Computed values

PBEsol ΔSCF on r2SCAN geometries gives Ga substituting for Zr next to N substituting for O in monoclinic ZrO₂ (charge +2, on the O site with 3 Zr at 2.05 to 2.16 Å, atom: Zr with 6 O at 2.03 to 2.25 Å and 1 N at 2.43 Å, 2.2 Å from the defect) (remark: such values missed their lab check, which had only other elements) a Zr 3d XPS chemical shift relative to the defect-free host of 0.28 eV.
HSE06 ΔSCF gives a Zr atom (bonded to 6 O at 2.04 to 2.26 Å; 2.3 Å from the defect's centre; 4.0 Å into the orthorhombic Hf0.5Zr0.5O2 from the interface) at an O vacancy (charge +2; 4.5 Å into the orthorhombic Hf0.5Zr0.5O2 from the interface) in a stack of orthorhombic Hf0.5Zr0.5O2(100) on amorphous SiO2 (remark: atoms' shifts narrowly missed their lab check; one small model of the interface; the alloy is an ordered stand-in) a Zr 3d core-level shift relative to the same atom in the defect-free structure of 0.40 eV.
PBEsol ΔSCF on HSE06 geometries predicts that a Zr atom (bonded to 5 O at 2.01 to 2.12 Å; 3.6 Å from the defect's centre; 0.8 Å into the amorphous ZrO2 from the interface) at an O vacancy (charge +2; 4.1 Å into the amorphous ZrO2 from the interface) in a stack of amorphous ZrO2 on amorphous Al2O3 (remark: atoms' shifts narrowly missed their lab check; one small model of the interface; includes a wider rearrangement of the stack) has a Zr 3d XPS peak shift toward higher binding energy from the average position inside the amorphous ZrO₂ before the defect is introduced of 0.60 eV, an initial-state Zr 3d CLS vs. the mean line of the defect-free a-ZrO₂ interior of 0.49 eV and a Zr 3d binding energy shift arising from final-state effects, relative to the average line inside the amorphous ZrO₂ in the absence of the defect of 0.11 eV.
r2SCAN ΔSCF gives a Zr atom (bonded to 6 O at 2.04 to 2.25 Å; 3.4 Å from the defect's centre; 3.1 Å into the orthorhombic Hf0.5Zr0.5O2 from the electrode's outer plane that the polarization points towards) at C on O's site (in the electrode's outer plane that the polarization points towards) in a stack of orthorhombic Hf0.5Zr0.5O2 between W(001) electrodes with 6.0 more O per nm² (remark: atoms' shifts narrowly missed their lab check; one small model of the interface; the stack has a lower, rebuilt form; atoms move off their sites; without the defect, a final state screened by an electron from the metal, up to 1 eV under the poorly screened one; a final state screened by an electron from the metal, up to 1 eV under the poorly screened one) a Zr 3d core-level shift relative to the same atom in the defect-free structure of 0.07 eV.
PBEsol ΔSCF on r2SCAN geometries predicts that Y substituting for Al next to Zr substituting for Al in wurtzite AlN (charge +1, atom: Zr with 5 N at 2.03 to 2.76 Å, part of the defect) (remark: such values missed their lab check, which had only other elements) has a Zr 3d core-level binding energy shift relative to substitutional Zr on the Al site in charge state +1 of -0.20 eV.
PBEsol ΔSCF on r2SCAN geometries gives Mg on In's site next to Zr on In's site in bixbyite In2O3 (Ia-3) (charge 0, on the In site with 6 O at 2.18 Å and the In site with 6 O at 2.13 to 2.23 Å, atom: Zr with 6 O at 2.05 to 2.20 Å, part of the defect) (remark: such values missed their lab check, which had only other elements) a Zr 3d core-level binding energy shift relative to substitutional Zr on the In site in charge state +1 of -0.41 eV.